When zinc-blende cadmium selenide (space group F$\bar{4}$3m, no. 216) is calculated with r2SCAN+rVV10, the ΔH$_{f}$ is -0.73 eV per atom. In experiments on CdSe (P63mc), the formation enthalpy is -32.6 kcal/mol (300 K).

We ran HSEsol on LaCoGe$_{3}$ (space group I4mm, no. 107) and found that its site-resolved spin magnetic moment of Co is 0.00 Bohr magnetons.